{"formula": "triclinic KNa3Ba2Sn2O8", "sg": "P1", "xc": "PBEsol", "mean separation ⟨d⟩ between sodium and its 5 closest neighbors [Å]": 2.456}